Calculated properties

orthorhombic hafnium titanium oxide (Hf₃TiO₈) [No. 38] by DFT-PBEsol (remark: doubtful) -> CBM effective mass 1.41 m0